Computed values

compound  system  method  remark  result
gas-phase ligand-exchange reaction Si(OCH3)4 + Al(CH3)3 → Si(CH3)(OCH3)3 + Al(CH3O)(CH3)2  -  r2SCAN-D4//ωB97X-D3(BJ)  not checked against measurements  Δ‡H at 298 K (singlet PES, referenced to separated reactants) 14.7 kJ mol⁻¹
vapor-phase SiH2Cl2 addition to MoO2Cl2 producing MoO(SiH2ClO)Cl3  -  ωB97M-V//ωB97X-D3(BJ)  not checked against measurements  Δ‡H at 298 K (singlet PES, referenced to separated reactants) 75.6 kJ mol⁻¹
gas-phase reaction SbH2(NHMe) → SbH + MeNH2  -  r2SCAN-D4//PBE0-D3(BJ)  not checked against measurements; the products need a change of spin  enthalpy of activation at 298 K (one step) 164.9 kJ mol⁻¹
gas-phase ligand-exchange reaction WF6 + Zn(C2H5)2 → W(C2H5)F5 + Zn(C2H5)F  -  r2SCAN-D4//ωB97X-D3(BJ)  not checked against measurements  Δ‡H at 298 K (singlet PES, referenced to separated reactants) 47.4 kJ mol⁻¹
gas-phase reaction ZnMe(NEt2) → ZnHMe + EtN=CHMe  -  CCSD(T)//PBE0-D3(BJ)  not checked against measurements  enthalpy of activation at 298 K (one step) 166.7 kJ mol⁻¹
the gas-phase ligand exchange AlCl3 + Si2H6 → AlHCl2 + SiH3SiH2Cl  -  ωB97M-V//ωB97X-D3(BJ)  not checked against measurements  Δ‡H at 298 K (singlet PES, referenced to separated reactants) 61.7 kJ mol⁻¹
the gas-phase reaction InMe2(OiPr) + HF → InMeF(OiPr) + CH4  -  PBE0-D3(BJ)  not checked against measurements; the barrier from the reactants' complex may be much higher  H_TS − ΣH(separated reactants) at 298 K, one step 16.3 kJ mol⁻¹; entropy of activation at 298 K and 1 bar (elementary step, from separated reactants) -149 J/(mol K)
silyl-transfer reaction ScBr3 + Si2H6 → Sc(SiH3)Br2 + SiH3Br in the gas phase  -  PBE0-D3(BJ)//ωB97X-D3(BJ)  not checked against measurements; the saddle lies below the separated products  Δ‡H at 298 K (singlet PES, referenced to separated reactants) 81.2 kJ mol⁻¹
the gas-phase reaction Si(CH3)3(OCH3) + Si(NH2)4 → Si(CH3)3(NHSi(NH2)3) + CH3OH  second reactant: a molecular model of an amino group; surface modeled: silicon nitride  ωB97M-V//ωB97X-D3(BJ)  not checked against measurements  Δ‡H at 298 K (singlet PES, referenced to separated reactants) 132.5 kJ mol⁻¹
gas-phase reaction Si(CH3)3(OCH3) + Si(OH)(OSiH3)3 → Si(OH)(CH3)3 + Si(OCH3)(OSiH3)3  second reactant: a molecular model of a lone silanol; surface modeled: silica  r2SCAN-D4//ωB97X-D3(BJ)  not checked against measurements; part of the path wasn't followed, so the barrier may be higher  Δ‡H at 298 K (singlet PES, referenced to separated reactants) 67.9 kJ mol⁻¹
gas-phase reaction BiH2(iBu) → BiH + isobutane  -  r2SCAN-D4//PBE0-D3(BJ)  not checked against measurements; the products need a change of spin  enthalpy of activation at 298 K (one step) 137.3 kJ mol⁻¹
the gas-phase reaction HfCp2Cl2 + B(OH)(OSiH3)2 → Hf(OB(OSiH3)2)CpCl2 + CpH  second reactant: a molecular model of boron's hydroxyl; surface modeled: silica  r2SCAN-D4//ωB97X-D3(BJ)  not checked against measurements; part of the path wasn't followed, so the barrier may be higher  Δ‡H at 298 K (singlet PES, referenced to separated reactants) 52.8 kJ mol⁻¹
gas-phase reaction SiH3(OEt) → SiH2 + EtOH  -  ωB97M(2)//PBE0-D3(BJ)  not checked against measurements  enthalpy of activation at 298 K (one step) 320.0 kJ mol⁻¹
the gas-phase reaction AlH(CH3)F → Al(CH2)F + H2  -  r2SCAN-D4//PBE0-D3(BJ)  the same calculation in ωB97M-V missed its lab check on main-group barriers; the saddle lies below the separated products  activation enthalpy at 298 K (one step) 295.7 kJ mol⁻¹
gas-phase reaction GeH3(OEt) → GeH2 + EtOH  -  ωB97M-V//PBE0-D3(BJ)  not checked against measurements  enthalpy of activation at 298 K (one step) 233.5 kJ mol⁻¹; single-step barrier height in Gibbs free energy at 298 K and 1 bar 232 kJ mol⁻¹; single-step barrier height in Gibbs free energy at 500 K and 1 bar 231 kJ mol⁻¹; single-step barrier height in Gibbs free energy at 700 K and 1 bar 230 kJ mol⁻¹
gas-phase ligand-exchange reaction WOCl4 + Al(C2H5)3 → WO(C2H5)Cl3 + Al(C2H5)2Cl  -  PBE0-D3(BJ)//ωB97X-D3(BJ)  not checked against measurements  Δ‡H at 298 K (singlet PES, referenced to separated reactants) -22.9 kJ mol⁻¹
gas-phase reaction Al(dmap)I2 → Al(CH3N(CH2)CH2CH(CH3)O)I + HI  dmap: 1-dimethylamino-2-propoxide  r2SCAN-D4//PBE0-D3(BJ)  the same calculation in ωB97M-V missed its lab check on main-group barriers; the saddle lies below the separated products; a bond opens before this saddle, over an unknown barrier  activation enthalpy at 298 K (one step) 255.7 kJ mol⁻¹
the gas-phase reaction Se(OtBu)2 + NH3 → Se(NH2)(OtBu) + tBuOH  -  r2SCAN-D4//ωB97M-V  not checked against measurements; the barrier from the reactants' complex may be much higher  H_TS − ΣH(separated reactants) at 298 K, one step 131.3 kJ mol⁻¹
gas-phase reaction SnCp2 + H2O → SnCp(OH) + CpH  -  PBE0-D3(BJ)  not checked against measurements; the barrier from the reactants' complex may be much higher  H_TS − ΣH(separated reactants) at 298 K, one step 38.8 kJ mol⁻¹; entropy of activation at 298 K and 1 bar (elementary step, from separated reactants) -141 J/(mol K)
the gas-phase reaction CH3CH(OH)CH2NCH2 → CH3CHCHNCH2 + H2O  -  rev-vdW-DF2//PBE0-D3(BJ)  the same calculation in ωB97M-V missed its lab check on main-group barriers  activation enthalpy at 298 K (one step) 216.5 kJ mol⁻¹
gas-phase reaction Y(OtBu)3 + NH3 → Y(NH2)(OtBu)2 + tBuOH  -  r2SCAN-D4//PBE0-D3(BJ)  not checked against measurements; the saddle lies below the separated products; the reactants first form a complex; the barrier from the reactants' complex may be much higher  H_TS − ΣH(separated reactants) at 298 K, one step -37.8 kJ mol⁻¹
gas-phase reaction Te(SiMe3)2 + H2O → Te(SiMe3)(OH) + SiHMe3  -  CCSD(T)//PBE0-D3(BJ)  not checked against measurements; the barrier from the reactants' complex may be much higher  H_TS − ΣH(separated reactants) at 298 K, one step 313.2 kJ mol⁻¹
gas-phase reaction RuO3 → RuO + O2  -  optB88-vdW//PBE0-D3(BJ)  the same calculation in ωB97M-V missed its lab check on main-group barriers; the saddle lies below the separated products; the products need a change of spin  activation enthalpy at 298 K (one step) 314.4 kJ mol⁻¹
gas-phase reaction Al(CH3CH(CH2)CH3)2(CH3O) → Al(CH3CH(CH2)CH3)(CH3O)(CH3) + CH3CHCH2  -  r2SCAN+rVV10//PBE0-D3(BJ)  the same calculation in ωB97M-V missed its lab check on main-group barriers  activation enthalpy at 298 K (one step) 135.4 kJ mol⁻¹
gas-phase reaction Al(N(CH3)2)2(CH3) → AlH(N(CH3)2)(CH3) + CH3NCH2  -  r2SCAN-D4//PBE0-D3(BJ)  the same calculation in ωB97M-V missed its lab check on main-group barriers; the saddle lies below the separated products  activation enthalpy at 298 K (one step) 159.1 kJ mol⁻¹
gas-phase reaction RuO4 + SiF(OH)(OSiH3)2 → RuO3(OSiF(OSiH3)2)(OH)  second reactant: a molecular model of a silanol beside a fluoride; surface modeled: silica  PBE0-D3(BJ)//ωB97X-D3(BJ)  not checked against measurements  Δ‡H at 298 K (singlet PES, referenced to separated reactants) 109.5 kJ mol⁻¹
the gas-phase reaction RuF3 + H2 → RuHF2 + HF  -  PBE0-D3(BJ)  not checked against measurements; oxidative addition wasn't searched  H_TS − ΣH(separated reactants) at 298 K, one step 31.7 kJ mol⁻¹; entropy of activation at 298 K and 1 bar (elementary step, from separated reactants) -117 J/(mol K)
vapor-phase SiH4 addition to WOF4 producing W(SiH3)(OH)F4  -  PBE0-D3(BJ)//ωB97X-D3(BJ)  not checked against measurements  Δ‡H at 298 K (singlet PES, referenced to separated reactants) 191.1 kJ mol⁻¹
gas-phase reaction Al(CH3CH(CH2)CH3)I2 → Al(CH3)I2 + CH3CHCH2  -  ωB97M-V//PBE0-D3(BJ)  this method missed its lab check on main-group barriers  activation enthalpy at 298 K (one step) 148.7 kJ mol⁻¹
gas-phase reaction SiH3(NH2) → SiH2 + NH3  -  PBE0-D3(BJ)  not checked against measurements  enthalpy of activation at 298 K (one step) 286.2 kJ mol⁻¹; single-step entropy of the transition state relative to the reactants at 298 K and 1 bar 0 J/(mol K)
gas-phase reaction GaH2(NEtMe) → GaH + HNEtMe  -  r2SCAN-D4//PBE0-D3(BJ)  not checked against measurements  enthalpy of activation at 298 K (one step) 227.9 kJ mol⁻¹
gas-phase reaction MoCl4(NCMe)2 + H2 → MoHCl3(NCMe)2 + HCl  NCMe: acetonitrile  CCSD(T)//PBE0-D3(BJ)  not checked against measurements; oxidative addition wasn't searched  H_TS − ΣH(separated reactants) at 298 K, one step 132.1 kJ mol⁻¹